KInCl3 (R3) / GGA-PBEsol / shear modulus (Hill average) 6.05 GPa / Young's modulus (Hill average) 16.39 GPa / elastic constant C11 30.50 GPa / elastic constant C12 18.92 GPa
trigonal SrRh2O6 (P-31m) / MACE-MPA-0 (machine-learned potential) / shear modulus (Hill average) 31.20 GPa / Young's modulus (Hill average) 82.98 GPa / elastic constant C11 166.8 GPa / elastic constant C12 79.22 GPa / elastic constant C13 49.97 GPa / elastic constant C33 89.95 GPa
tetragonal Sc3ZrPd2 (P4/mmm) / PET-OMat-S (machine-learned potential) / shear modulus (Hill average) 35.13 GPa / Young's modulus (Hill average) 92.87 GPa / elastic constant C11 132.3 GPa / elastic constant C12 71.50 GPa / elastic constant C13 70.81 GPa / elastic constant C33 100.1 GPa
tetragonal Cd2OSe (I-42d) / MACE-MPA-0 (machine-learned potential) / shear modulus (Hill average) 16.52 GPa / Young's modulus (Hill average) 45.59 GPa / elastic constant C11 74.77 GPa / elastic constant C12 53.50 GPa / elastic constant C13 58.43 GPa / elastic constant C33 79.91 GPa
monoclinic Pd6NiAg2Sn3 (C2/m) / SevenNet-l3i5 (machine-learned potential) / shear modulus (Hill average) 35.02 GPa / Young's modulus (Hill average) 96.75 GPa / highest zone-centre vibration of the computed cell 185.5 cm⁻¹ / energy of mixing from Pd2NiSn and Pd2AgSn in the P4/mmm structure 8.597 meV/atom / Poisson's ratio (Hill average) 0.381 / longitudinal speed of sound in a polycrystal 4.174 km/s
monoclinic NiWO4 (C2/m) / PET-OMat-S (machine-learned potential) / shear modulus (Hill average) 49.49 GPa / Young's modulus (Hill average) 131.5 GPa / Poisson's ratio (Hill average) 0.328
tetragonal MgAgCu2 (I4/mmm) / EAM (force field) / shear modulus (Hill average) 28.14 GPa / Young's modulus (Hill average) 77.53 GPa / elastic constant C11 129.2 GPa / elastic constant C12 91.65 GPa / elastic constant C13 98.86 GPa / elastic constant C33 115.5 GPa
orthorhombic InAl2P2As (Imm2) / GGA-PBEsol / shear modulus (Hill average) 37.86 GPa / Young's modulus (Hill average) 97.27 GPa / Poisson's ratio (Hill average) 0.285 / longitudinal speed of sound in a polycrystal 5.818 km/s / transverse speed of sound in a polycrystal 3.192 km/s / elastic Debye temperature 373.8 K